Relaxed structures from a DFT study of Sb on Si's site near the interface of SiO2 on Si0.75Ge0.25(001) strained to Si

They can include metastable forms and reference structures, such as a clean host or a free molecule. Learned potentials proposed many of the starting structures, and made any amorphous part.

A periodic cell (Ge20H6O69SbSi112, net moment 1 μB), relaxed in r2SCAN:
208
Lattice="10.8886 0 0 0 10.8886 0 0.5327 0.1803 30.2467" pbc="T T T"
O 8.349 2.692 0.249
O 2.839 8.186 0.154
Si 4.453 4.098 0.61
Si 1.686 7.082 0.582
Si 3.961 9.312 0.611
Si 1.289 1.287 0.716
Si 7.468 7.361 0.744
Si 9.155 9.093 0.727
Si 7.273 1.543 0.752
Si 9.462 3.769 0.825
Si 2.851 5.399 1.829
Si 0.109 8.181 1.946
Si 5.599 8.19 1.932
Si 2.835 0.022 1.956
Si 5.698 2.741 2.045
Si 8.33 5.507 1.958
Si 8.309 10.829 2.093
Si 0.066 2.614 2.185
Si 4.22 6.762 3.249
Si 4.221 1.382 3.313
Si 1.526 4.069 3.311
Si 1.478 9.532 3.327
Si 7.008 4.129 3.387
Si 9.71 6.79 3.362
Si 6.864 9.534 3.402
Si 9.628 1.265 3.51
Si 2.874 8.149 4.648
Si 2.882 2.737 4.705
Ge 5.539 5.423 4.739
Si 8.303 8.162 4.707
Si 8.314 2.732 4.778
Ge 0.148 5.395 4.754
Ge 0.131 10.795 4.834
Ge 5.509 10.887 4.783
Ge 1.521 1.371 6.143
Ge 1.536 6.814 6.128
Ge 6.944 6.816 6.14
Si 4.153 9.478 6.134
Ge 6.927 1.384 6.171
Si 9.665 4.037 6.171
Si 4.192 4.055 6.15
Si 9.611 9.454 6.185
Si 2.862 5.414 7.541
Si 8.297 5.399 7.522
Si 10.999 8.125 7.536
Si 5.535 8.164 7.527
Si 2.838 10.844 7.533
Si 8.284 10.853 7.546
Si 5.54 2.725 7.552
Si 11.008 2.694 7.556
Si 9.624 1.339 8.913
Si 4.17 1.354 8.876
Si 1.497 4.042 8.893
Si 6.933 4.056 8.899
Si 4.19 6.802 8.907
Si 9.635 6.764 8.882
Si 1.463 9.492 8.89
Si 6.9 9.506 8.896
Si 8.273 8.127 10.23
Si 2.855 2.704 10.28
Si 8.28 2.709 10.294
Ge 5.551 5.404 10.298
Ge 10.979 5.366 10.282
Si 2.828 8.163 10.278
Ge 10.969 10.822 10.308
Ge 5.507 10.876 10.28
Ge 1.489 1.348 11.689
Ge 6.875 1.384 11.71
Si 4.184 4.039 11.698
Si 9.618 4.029 11.712
Ge 1.473 6.769 11.676
Ge 6.951 6.795 11.706
Si 9.566 9.434 11.663
Si 4.136 9.53 11.683
Si 10.887 8.05 13.039
Si 5.528 8.198 13.008
Si 8.202 10.789 13.011
Si 10.99 2.681 13.079
Si 2.86 5.4 13.069
Si 8.303 5.39 13.12
Si 2.805 10.852 13.129
Si 5.51 2.747 13.159
Si 9.558 1.26 14.305
Si 1.355 9.399 14.332
Si 1.466 4.071 14.419
Si 4.208 6.858 14.366
Si 6.849 9.49 14.442
Si 4.14 1.371 14.52
Si 6.935 4.098 14.521
Si 9.599 6.745 14.553
Si 2.736 8.106 15.705
Si 10.818 10.676 15.65
Si 8.307 2.61 15.754
Ge 5.717 5.723 15.829
Si 8.206 8.16 15.842
Si 2.97 2.937 15.858
Ge 11.019 5.366 15.931
Ge 5.501 10.859 15.889
O 1.014 0.731 16.431
Si 10.037 3.512 17.045
Si 4.142 4.544 17.038
Si 3.862 9.586 17.089
Si 7.187 1.102 17.165
Si 1.765 6.564 17.201
Si 9.341 9.682 17.211
O 2.314 2.576 17.362
Si 0.821 1.936 17.499
Ge 6.83 7.154 17.517
O 2.987 5.545 17.611
O 8.277 10.87 17.638
H 2.947 10.538 17.767
O 4.864 3.824 18.294
H 9.607 3.766 18.427
O 6.629 1.873 18.487
O 1.246 7.274 18.53
O 9.931 9.029 18.544
Si 5.285 8.62 18.614
O 9.462 6.134 18.73
O 0.486 1.291 18.94
O 7.399 4.347 18.965
Si 6.177 3.313 19.074
Si 7.981 5.852 19.214
O 5.871 9.965 19.369
O 4.794 7.624 19.823
Sb 10.676 7.641 19.784
Si 11.026 1.696 20.469
O 5.757 3.177 20.613
O 1.024 9.102 20.583
O 0.655 3.205 20.685
O 9.427 1.564 20.757
O 7.827 6.15 20.839
Si 5.791 10.524 20.896
O 4.718 0.832 21.101
O 7.253 0.142 21.302
O 3.208 3.015 21.345
Si 4.777 7.798 21.439
O 0.898 0.697 21.496
Si 4.679 2.398 21.525
O 1.871 5.355 21.453
Si 1.796 3.737 21.696
Si 0.464 10.03 21.738
O 9.693 10.032 21.738
Si 8.754 0.463 21.752
O 5.324 9.274 21.821
O 3.27 7.602 21.953
O 5.676 6.678 22.168
Si 7.159 6.059 22.319
Si 2.458 6.366 22.572
O 7.075 4.531 22.872
O 5.201 2.606 23.046
O 1.27 3.379 23.182
O 0.913 9.575 23.235
O 8.691 1.053 23.253
O 3.47 5.419 23.408
O 7.922 6.939 23.455
O 1.325 6.955 23.547
H 1.832 3.531 23.948
Si 6.233 3.555 23.858
Si 0.715 8.304 24.201
O 10.058 7.987 24.476
Si 8.079 1.241 24.719
O 7.186 2.594 24.744
Si 8.675 7.282 24.846
O 5.388 4.483 24.888
Si 3.94 5.187 24.919
O 7.185 10.822 25.127
O 2.795 4.202 25.53
O 1.415 8.62 25.613
O 9.325 1.442 25.738
O 8.871 5.891 25.681
O 4.006 6.603 25.676
O 7.909 8.35 25.811
O 5.421 8.859 25.973
Si 6.884 9.565 26.114
H 2.867 10.641 26.141
O 0.794 2.666 26.351
Si 4.55 7.704 26.725
Si 2.186 9.484 26.733
Si 10.177 2.254 26.835
Si 2.062 3.554 26.814
O 9.411 3.655 27.154
Si 9.026 5.237 27.154
O 3.288 8.47 27.395
O 3.146 2.614 27.559
O 5.31 4.17 27.639
O 6.961 10.181 27.626
O 1.633 4.76 27.794
O 5.426 6.869 27.818
O 1.127 10.022 27.837
O 10.209 6.056 27.93
O 5.409 1.456 27.959
O 7.63 5.397 27.952
O 10.349 1.233 28.096
Si 4.598 2.827 28.228
Si 6.063 5.458 28.306
Si 6.188 0.23 28.695
Si 0.604 5.526 28.769
Si 11.008 10.816 28.812
O 9.903 9.774 29.402
O 1.424 6.718 29.494
O 5.134 10.197 29.522
H 7.72 7.304 29.557
O 7.252 0.925 29.689
O 4.441 3.121 29.818
O 10.935 4.461 29.845
O 5.855 5.329 29.923
H 2.367 2.392 29.966
O 0.894 0.389 30.152

A periodic cell (Ge20H6O69SbSi112, charge -1), relaxed in r2SCAN:
208
Lattice="10.8886 0 0 0 10.8886 0 0.5327 0.1803 30.2467" pbc="T T T"
O 2.811 8.204 0.14
O 8.335 2.71 0.238
Si 4.387 4.125 0.626
Si 1.65 7.112 0.581
Si 3.935 9.325 0.612
Si 1.26 1.306 0.714
Si 7.25 1.573 0.749
Si 7.44 7.382 0.743
Si 9.131 9.104 0.726
Si 9.436 3.793 0.829
Si 2.801 5.424 1.835
Si 2.815 0.044 1.944
Si 0.084 8.205 1.948
Si 5.572 8.209 1.928
Si 5.673 2.773 2.031
Si 8.306 5.529 1.951
Si 8.286 10.851 2.077
Si 0.047 2.64 2.18
Si 4.198 6.778 3.243
Si 4.205 1.404 3.301
Si 1.498 4.09 3.319
Si 1.464 9.554 3.32
Si 6.99 4.149 3.379
Si 9.69 6.806 3.356
Si 6.844 9.555 3.389
Si 9.613 1.28 3.498
Si 2.861 8.172 4.634
Si 2.87 2.758 4.691
Ge 5.525 5.443 4.723
Si 8.285 8.184 4.685
Si 8.303 2.752 4.759
Ge 0.127 5.418 4.752
Ge 0.119 10.817 4.82
Ge 5.496 10.912 4.768
Ge 1.514 1.391 6.131
Si 4.185 4.071 6.135
Ge 1.528 6.837 6.115
Ge 6.937 6.833 6.123
Si 4.146 9.496 6.121
Ge 6.921 1.406 6.155
Si 9.652 4.054 6.163
Si 9.601 9.468 6.161
Si 5.537 2.75 7.533
Si 11.006 2.717 7.538
Si 2.862 5.437 7.515
Si 8.29 5.421 7.504
Si 10.984 8.145 7.512
Si 5.535 8.184 7.505
Si 2.834 10.864 7.513
Si 8.288 10.875 7.514
Si 4.178 1.366 8.854
Si 9.627 1.355 8.89
Si 1.51 4.059 8.869
Si 6.937 4.074 8.884
Si 4.196 6.815 8.884
Si 9.642 6.772 8.868
Si 1.455 9.505 8.859
Si 6.919 9.521 8.861
Si 2.821 8.177 10.231
Si 8.287 8.15 10.201
Ge 5.532 10.889 10.233
Si 2.87 2.726 10.251
Si 8.29 2.727 10.266
Ge 5.562 5.429 10.277
Ge 10.995 5.377 10.254
Ge 10.976 10.845 10.276
Si 4.154 9.536 11.61
Si 9.584 9.457 11.636
Ge 1.509 1.362 11.658
Ge 6.888 1.392 11.68
Si 9.653 4.024 11.686
Si 4.206 4.051 11.678
Ge 1.495 6.776 11.655
Ge 6.971 6.822 11.681
Si 2.884 5.407 13.05
Si 10.931 8.094 13.001
Si 5.508 8.212 12.955
Si 8.206 10.799 12.98
Si 11.007 2.669 13.065
Si 5.539 2.763 13.133
Si 8.355 5.421 13.055
Si 2.878 10.885 13.052
Si 1.482 9.417 14.249
Si 9.579 1.225 14.3
Si 4.259 6.839 14.345
Si 1.526 4.038 14.404
Si 7.001 4.12 14.439
Si 6.818 9.502 14.378
Si 4.162 1.393 14.508
Si 9.627 6.79 14.489
Si 11.023 10.742 15.561
Si 8.363 2.657 15.696
Si 2.798 8.117 15.671
Si 8.188 8.195 15.722
Ge 11.072 5.396 15.837
Ge 5.818 5.719 15.773
Si 3.016 2.932 15.91
Ge 5.537 10.908 15.871
O 1.095 0.994 16.216
O 10.531 9.91 16.877
Si 10.069 3.589 17.019
Si 4.283 4.538 16.977
Si 7.205 1.224 17.128
Si 1.858 6.513 17.125
Si 3.94 9.573 17.062
O 2.341 2.64 17.441
Si 9.003 9.527 17.436
Si 0.842 1.997 17.476
O 3.12 5.557 17.494
Ge 6.961 7.166 17.493
O 8.278 0.11 17.619
H 2.991 10.483 17.767
O 5.026 4.003 18.324
H 9.606 3.978 18.361
O 6.752 2.044 18.464
O 1.327 6.968 18.577
Si 5.347 8.555 18.583
O 0.483 1.167 18.829
Si 6.308 3.454 19.118
O 7.545 4.501 19.18
Sb 10.718 8.054 19.246
O 9.636 6.372 19.269
Si 8.052 6.052 19.392
O 5.87 9.897 19.409
O 4.791 7.537 19.759
Si 11.005 1.21 20.402
O 5.822 3.184 20.625
O 9.396 1.125 20.685
Si 5.655 10.431 20.923
O 0.674 2.614 20.95
O 7.714 6.376 20.975
O 4.696 0.836 21.055
O 0.76 10.784 21.136
O 11.128 8.076 21.224
O 3.254 3.001 21.295
Si 4.577 7.696 21.359
Si 4.725 2.394 21.496
O 7.099 10.84 21.496
O 1.565 5.009 21.67
O 3.047 7.312 21.705
Si 1.774 3.391 21.833
O 4.951 9.227 21.762
Si 8.612 0.312 21.857
Si 11.014 9.512 21.951
O 9.427 9.836 22.145
O 5.506 6.702 22.225
Si 7.01 6.152 22.411
Si 2.317 6.144 22.545
O 7.006 4.597 22.901
O 5.231 2.578 23.03
O 8.602 1.195 23.208
O 1.512 2.879 23.343
O 3.463 5.306 23.34
O 0.839 9.377 23.402
O 7.685 7.016 23.611
O 1.404 6.786 23.706
Si 6.202 3.57 23.87
H 1.967 3.311 24.073
Si 0.681 8.071 24.349
O 10.029 7.688 24.503
Si 8.058 1.298 24.715
O 7.162 2.644 24.791
O 5.327 4.455 24.908
Si 3.9 5.194 24.876
Si 8.569 7.236 24.942
O 7.203 10.847 25.111
O 2.737 4.267 25.542
O 4.008 6.643 25.576
O 9.333 1.47 25.7
O 8.653 5.831 25.767
O 1.276 8.419 25.8
O 7.988 8.419 25.899
O 5.467 8.859 25.919
H 2.719 10.511 25.979
Si 6.904 9.603 26.119
O 0.762 2.717 26.374
Si 4.579 7.706 26.654
Si 2.141 9.403 26.747
Si 10.16 2.251 26.84
Si 2.034 3.599 26.831
O 9.358 3.619 27.202
Si 8.957 5.195 27.223
O 3.339 8.474 27.361
O 3.12 2.641 27.542
O 5.293 4.174 27.65
O 6.933 10.23 27.62
O 5.459 6.856 27.73
O 1.631 4.797 27.827
O 10.18 6.043 27.899
O 1.184 10.021 27.898
O 5.359 1.468 27.969
O 10.345 1.191 28.062
O 7.617 5.34 28.109
Si 4.561 2.845 28.239
Si 6.03 5.461 28.33
Si 6.156 0.256 28.704
Si 0.572 5.558 28.774
Si 11.005 10.802 28.825
O 9.896 9.752 29.387
O 1.37 6.769 29.487
O 5.118 10.205 29.521
H 7.688 7.335 29.554
O 7.226 0.959 29.681
O 4.39 3.143 29.824
O 10.905 4.491 29.844
H 2.317 2.381 29.925
O 5.733 5.396 29.93
O 0.835 0.407 30.18

A periodic cell (Ge20H6O69SbSi112, charge +1), relaxed in r2SCAN:
208
Lattice="10.8886 0 0 0 10.8886 0 0.5327 0.1803 30.2467" pbc="T T T"
O 0.258 0.204 0.015
O 2.82 8.187 0.159
O 8.351 2.696 0.253
Si 1.662 7.095 0.598
Si 3.936 9.314 0.629
Si 1.264 1.282 0.734
Si 4.387 4.106 0.662
Si 7.443 7.36 0.732
Si 9.129 9.081 0.717
Si 7.26 1.568 0.768
Si 9.463 3.771 0.832
Si 2.803 5.408 1.852
Si 8.316 5.508 1.936
Si 0.08 8.186 1.945
Si 5.581 8.187 1.922
Si 2.817 0.022 1.96
Si 5.678 2.749 2.049
Si 8.291 10.826 2.073
Si 0.064 2.627 2.195
Si 4.205 6.76 3.237
Si 4.211 1.377 3.307
Si 1.506 4.072 3.331
Si 9.691 6.78 3.349
Si 1.461 9.527 3.317
Si 7.004 4.13 3.369
Si 6.85 9.528 3.386
Si 9.621 1.251 3.487
Si 2.86 8.143 4.62
Si 2.873 2.729 4.69
Si 8.307 2.72 4.74
Ge 0.122 5.392 4.748
Ge 5.528 5.414 4.702
Si 8.282 8.148 4.679
Ge 0.116 10.785 4.809
Ge 5.497 10.876 4.764
Ge 1.513 1.354 6.112
Ge 6.926 1.374 6.135
Si 4.195 4.045 6.116
Si 9.65 4.014 6.145
Ge 1.529 6.809 6.098
Ge 6.929 6.791 6.108
Si 9.601 9.433 6.144
Si 4.142 9.459 6.104
Si 5.541 2.717 7.505
Si 10.999 2.669 7.511
Si 2.862 5.403 7.486
Si 8.277 5.37 7.479
Si 5.52 8.136 7.481
Si 10.985 8.112 7.49
Si 2.825 10.822 7.488
Si 8.281 10.832 7.489
Si 4.174 1.33 8.804
Si 1.508 4.017 8.819
Si 9.627 6.734 8.815
Si 1.451 9.47 8.846
Si 6.908 9.468 8.822
Si 9.628 1.296 8.863
Si 6.938 4.019 8.873
Si 4.178 6.778 8.871
Si 8.283 2.638 10.242
Si 2.859 2.677 10.192
Ge 10.976 5.331 10.174
Ge 5.553 5.386 10.243
Si 2.795 8.134 10.225
Si 8.282 8.104 10.157
Ge 5.512 10.836 10.17
Ge 10.971 10.8 10.271
Ge 1.517 1.332 11.629
Ge 6.885 1.266 11.639
Si 4.192 3.989 11.608
Si 9.674 3.955 11.6
Ge 1.422 6.725 11.604
Ge 6.972 6.779 11.636
Si 9.575 9.389 11.612
Si 4.132 9.525 11.571
Si 2.824 5.342 12.932
Si 5.507 8.205 12.883
Si 5.516 2.65 13.023
Si 11.029 2.657 13.028
Si 8.357 5.312 12.952
Si 10.866 8.013 13.008
Si 8.204 10.69 12.989
Si 2.853 10.854 13.045
Si 4.182 6.798 14.146
Si 9.579 1.213 14.223
Si 1.428 9.377 14.218
Si 6.978 3.984 14.282
Si 1.538 4.034 14.386
Si 6.809 9.397 14.435
Si 4.185 1.356 14.479
Si 9.565 6.63 14.481
Ge 5.857 5.727 15.441
Si 10.844 10.609 15.482
Si 8.376 2.63 15.634
Si 7.588 7.425 15.588
Si 2.838 8.101 15.563
Si 3.091 2.965 15.855
Ge 11.087 5.372 15.866
Ge 5.575 10.906 15.89
O 9.896 9.542 16.39
O 0.832 0.551 16.552
Si 10.087 3.524 16.977
Si 4.367 4.673 16.951
Si 3.982 9.518 17.006
Si 1.896 6.588 17.058
Si 7.213 1.31 17.154
O 2.333 2.467 17.264
Si 0.821 1.886 17.472
O 3.138 5.613 17.468
Si 8.771 9.579 17.539
H 3.005 10.371 17.739
O 8.275 0.185 17.793
Ge 7.413 7.733 17.984
H 9.579 3.869 18.322
O 5.118 4.201 18.305
O 6.815 2.227 18.437
O 1.477 7.251 18.498
Si 5.354 8.723 18.682
O 0.511 1.281 18.94
Si 6.361 3.615 19.134
O 7.574 4.71 19.191
Sb 10.776 8.039 19.217
O 9.864 6.303 19.432
O 5.709 10.138 19.434
Si 8.255 6.124 19.618
O 4.85 7.662 19.821
Si 11.042 1.444 20.502
O 5.864 3.301 20.621
O 9.436 1.332 20.767
O 0.694 2.884 20.937
O 0.564 8.369 20.995
Si 5.657 10.593 20.993
O 4.697 0.977 21.168
O 7.962 6.41 21.18
O 0.842 0.177 21.271
O 3.295 3.176 21.266
Si 4.686 7.805 21.44
O 7.155 10.979 21.418
Si 4.748 2.554 21.528
O 1.662 5.206 21.684
Si 8.666 0.381 21.845
Si 1.831 3.588 21.841
O 3.166 7.456 21.821
O 5.081 9.331 21.835
Si 11.115 9.695 21.891
O 9.489 9.863 21.884
O 5.635 6.76 22.206
Si 7.109 6.213 22.553
Si 2.42 6.275 22.632
O 7.093 4.656 22.999
O 5.242 2.735 23.052
O 8.689 1.075 23.287
O 1.557 3.027 23.322
O 3.537 5.398 23.413
O 0.803 9.449 23.366
O 1.445 6.912 23.733
O 7.698 7.112 23.75
Si 6.257 3.627 23.944
H 2.026 3.384 24.086
Si 0.702 8.184 24.38
O 10.064 7.764 24.562
Si 8.083 1.26 24.771
O 7.2 2.619 24.778
O 5.394 4.511 24.985
Si 3.941 5.21 24.96
Si 8.625 7.292 25.063
O 7.199 10.832 25.152
O 2.781 4.231 25.545
O 3.993 6.642 25.684
O 9.335 1.451 25.767
O 8.717 5.859 25.82
O 1.334 8.594 25.786
O 8.051 8.457 26.032
O 5.506 8.826 25.957
H 2.821 10.629 26.098
Si 6.918 9.604 26.19
O 0.766 2.709 26.367
Si 4.592 7.72 26.733
Si 2.032 3.594 26.836
Si 2.203 9.503 26.806
Si 10.175 2.255 26.885
O 9.379 3.627 27.232
Si 8.967 5.197 27.279
O 3.362 8.524 27.409
O 3.096 2.644 27.582
O 5.248 4.196 27.69
O 6.921 10.25 27.671
O 1.608 4.823 27.78
O 5.461 6.874 27.816
O 5.347 1.487 27.99
O 10.16 6.053 27.988
O 1.222 10.072 27.955
O 10.37 1.218 28.119
O 7.599 5.318 28.116
Si 4.537 2.853 28.275
Si 6.021 5.459 28.379
Si 6.134 0.28 28.739
Si 0.586 5.545 28.796
Si 11.007 10.812 28.871
O 9.896 9.738 29.382
O 1.4 6.746 29.502
H 7.686 7.316 29.545
O 5.095 10.225 29.547
O 7.213 0.976 29.705
H 2.308 2.316 29.907
O 4.369 3.136 29.862
O 10.959 4.446 29.856
O 5.754 5.371 29.981

A periodic cell (Ge20H6O69SbSi112, net moment 1 μB), relaxed in r2SCAN:
208
Lattice="10.8886 0 0 0 10.8886 0 0.5327 0.1803 30.2467" pbc="T T T"
O 2.806 8.22 0.127
O 8.321 2.727 0.239
Si 1.649 7.122 0.571
Si 3.932 9.341 0.598
Si 1.272 1.325 0.714
Si 4.417 4.118 0.654
Si 7.449 7.399 0.741
Si 9.144 9.117 0.734
Si 7.253 1.578 0.759
Si 9.431 3.804 0.825
Si 2.81 5.436 1.823
Si 2.826 0.067 1.942
Si 5.575 8.23 1.917
Si 8.313 5.549 1.952
Si 0.096 8.221 1.952
Si 5.691 2.777 2.062
Si 8.299 10.867 2.084
Si 0.042 2.651 2.175
Si 4.199 6.803 3.233
Si 4.207 1.421 3.313
Si 1.497 4.108 3.308
Si 1.47 9.582 3.316
Si 7 4.177 3.388
Si 9.694 6.829 3.359
Si 6.845 9.575 3.387
Si 9.612 1.305 3.505
Si 2.867 8.201 4.626
Si 2.869 2.787 4.691
Ge 0.133 5.442 4.747
Ge 5.527 5.475 4.72
Si 8.289 8.213 4.69
Ge 5.502 0.044 4.771
Si 8.31 2.783 4.765
Ge 0.128 10.848 4.818
Ge 1.512 1.426 6.133
Si 4.183 4.109 6.131
Ge 1.53 6.871 6.103
Ge 6.934 6.867 6.125
Si 4.145 9.526 6.119
Ge 6.92 1.44 6.151
Si 9.655 4.088 6.163
Si 9.607 9.507 6.162
Si 5.537 2.788 7.524
Si 11.007 2.757 7.539
Si 2.86 5.482 7.509
Si 8.29 5.457 7.502
Si 5.532 8.222 7.505
Si 10.995 8.183 7.505
Si 2.836 10.901 7.509
Si 8.291 10.921 7.511
Si 4.176 1.412 8.844
Si 9.621 1.405 8.894
Si 1.503 4.112 8.862
Si 6.933 4.112 8.88
Si 9.643 6.82 8.854
Si 4.188 6.861 8.886
Si 1.462 9.546 8.863
Si 6.919 9.567 8.851
Si 2.868 2.781 10.231
Ge 10.988 5.434 10.249
Si 8.288 8.197 10.185
Ge 5.538 10.944 10.222
Si 8.282 2.779 10.277
Ge 5.554 5.471 10.265
Si 2.829 8.23 10.252
Ge 10.973 10.889 10.266
Ge 1.503 1.424 11.626
Si 9.572 9.51 11.624
Si 4.182 9.6 11.619
Ge 6.877 1.442 11.688
Si 4.194 4.102 11.665
Si 9.637 4.1 11.689
Ge 1.477 6.832 11.658
Ge 6.969 6.866 11.655
Si 2.89 0.089 13.02
Si 10.999 2.733 13.03
Si 2.868 5.456 13.036
Si 10.906 8.157 13.001
Si 5.551 8.262 12.955
Si 8.201 10.846 12.984
Si 5.519 2.821 13.131
Si 8.323 5.491 13.073
Si 1.481 9.517 14.18
Si 9.57 1.305 14.268
Si 4.257 6.9 14.306
Si 1.506 4.082 14.381
Si 6.849 9.545 14.421
Si 4.146 1.47 14.518
Si 6.964 4.174 14.461
Si 9.601 6.863 14.514
Si 11.058 10.859 15.495
Si 2.817 8.234 15.575
Si 8.334 2.695 15.693
Ge 11.045 5.444 15.787
Ge 5.705 5.725 15.795
Ge 5.514 10.943 15.847
Si 2.966 3.002 15.922
Si 8.165 8.214 15.857
O 1.109 1.108 16.181
O 10.572 10.022 16.812
Si 10.032 3.655 16.99
Si 4.122 4.643 17.042
Si 1.784 6.702 16.971
Si 7.165 1.237 17.101
Si 3.886 9.663 17.052
Si 9.115 9.648 17.427
Si 0.799 2.083 17.456
O 2.294 2.73 17.468
O 2.966 5.705 17.544
Ge 6.78 7.159 17.475
O 8.245 0.134 17.648
H 2.925 10.596 17.701
O 1.081 7.433 18.246
H 9.56 3.996 18.345
O 6.572 2.052 18.379
O 4.847 4.073 18.387
Si 5.213 8.568 18.584
O 0.382 1.272 18.794
O 9.403 6.389 18.96
Si 6.145 3.435 19.093
O 7.398 4.46 19.12
Si 7.877 6.012 19.323
O 5.848 9.82 19.46
Sb 11.213 6.405 19.728
O 4.604 7.529 19.716
Si 10.927 1.161 20.367
O 5.736 3.109 20.607
O 9.321 1.059 20.668
O 11.052 8.017 20.781
O 7.757 6.293 20.945
O 0.699 10.676 20.935
Si 5.602 10.341 20.979
O 4.65 0.748 21.095
O 0.618 2.5 21.061
O 3.208 2.893 21.347
Si 4.492 7.606 21.333
Si 4.691 2.306 21.526
Si 10.953 9.352 21.647
O 7.036 10.76 21.573
O 2.989 7.107 21.708
Si 8.592 0.163 21.825
O 4.85 9.131 21.775
O 9.374 9.643 21.915
Si 1.75 3.187 21.978
O 1.533 4.818 21.956
O 5.503 6.625 22.109
Si 7.003 6.097 22.372
Si 2.369 5.989 22.708
O 6.99 4.544 22.857
O 5.236 2.513 23.039
O 0.816 9.162 23.072
O 8.734 0.944 23.227
O 3.584 5.221 23.426
O 1.572 2.575 23.457
O 7.662 6.97 23.574
Si 6.248 3.49 23.848
O 1.449 6.708 23.809
H 2.018 3.006 24.194
Si 0.67 8.06 24.24
O 10.02 7.663 24.426
Si 8.134 1.191 24.698
O 7.279 2.562 24.668
Si 8.565 7.204 24.9
O 5.423 4.332 24.962
Si 4.002 5.083 24.97
O 7.214 10.801 25.131
O 2.81 4.173 25.594
O 4.104 6.547 25.627
O 1.256 8.629 25.617
O 9.383 1.414 25.703
O 8.676 5.801 25.722
O 7.982 8.373 25.872
O 5.462 8.834 25.964
H 2.818 10.582 26.046
Si 6.911 9.563 26.142
O 0.777 2.705 26.406
Si 4.571 7.678 26.689
Si 2.14 9.453 26.691
Si 10.166 2.234 26.848
Si 2.053 3.568 26.887
O 9.342 3.6 27.17
Si 8.956 5.179 27.192
O 3.258 8.414 27.287
O 3.114 2.608 27.63
O 6.955 10.206 27.637
O 5.251 4.198 27.679
O 1.647 4.803 27.832
O 5.431 6.879 27.819
O 1.156 10.021 27.843
O 10.183 6.025 27.866
O 5.404 1.483 27.956
O 10.337 1.202 28.091
O 7.605 5.348 28.059
Si 4.578 2.836 28.273
Si 6.029 5.468 28.357
Si 6.17 0.254 28.702
Si 0.568 5.56 28.766
Si 11.021 10.805 28.817
O 9.918 9.762 29.399
O 1.351 6.778 29.487
O 5.101 10.217 29.498
H 7.708 7.344 29.551
O 7.226 0.946 29.702
O 10.891 4.493 29.83
O 4.446 3.113 29.864
H 2.324 2.443 29.961
O 5.79 5.371 29.962
O 0.902 0.406 30.145
